crystal  space group  system  functional  remark  solute-vacancy binding energy (positive if they attract) [eV]
MoC (molybdenum carbide)  P-6m2, #187  vacancy-assisted palladium migration, on the C sublattice, in a pair with one C vacancy  PBEsol on r2SCAN geometries  not checked against measurements; the host rearranges differently round the pair and the lone vacancy  0.74
NbSi2 (niobium silicide)  P6222, #180  vacancy-assisted manganese migration, on the Nb sublattice, in a pair with one Nb vacancy  r2SCAN meta-GGA  not checked against measurements  0.15
IrSi  Pnma  Fe migration by the vacancy mechanism, on Ir's site, paired with a vacancy of Ir, axes b < a < c  optB86b-vdW on r2SCAN geometries  not checked against measurements  0.00
intermetallic Ru2Al3  I4/mmm, #139  vacancy-assisted scandium migration, on the Al sublattice, in a pair with one Al vacancy  RPBE on r2SCAN geometries  not checked against measurements  0.08